First-principles data

HSEsol gives the (100) surface plane of tetragonal RbNaSe in P4/nmm, #129 (12.0 Å film) (remark: doubtful: it includes the strain energy of another functional's geometry) a γ_surf of 0.36 J/m².
r²SCAN+D4 gives F_O (next to 6 Sr) in cubic Sr3CaO4 in Pm-3m, #221 (1 in 16) (remark: doubtful) a substitution energy E_sub of 0.82 eV.
PET-OMAD-S (machine-learned potential) predicts that MgYPdAu in F-43m has a K0 of 92 GPa.
r²SCAN gives Ni_Ir (next to 3 Al and 6 Th) in trigonal ThIrAl in P31m, #157 (1 in 9) a near-Fermi-level density of states (DOS, window half-width ≈ 0.4 eV) of 0.585 states/eV per atom.
HSE06 gives monoclinic Sr2PrSbO6 in P2_1/c, #14 a calculated gap between the highest occupied and lowest unoccupied levels of 3.455 eV and a maximum local spin moment of 1.893 Bohr magnetons.
r²SCAN gives the (001) surface plane of monoclinic AlVO4 (aluminum vanadate) in C2/m, #12 (6.0 Å film) an ionization energy of 7.39 eV.
PET-OMAD-S (machine-learned potential) gives neutral Vac_Mg in cubic Mg6Bi2N in Fm-3m, #225 (36-atom cell, from the pure elements) an energy of formation of 0.18 eV.
r²SCAN predicts that Pb_Ta in tetragonal TaPd in P4/nmm, #129 (1 in 16) has a near-Fermi-level density of states (DOS, window half-width ≈ 0.4 eV) of 0.485 states/eV per atom.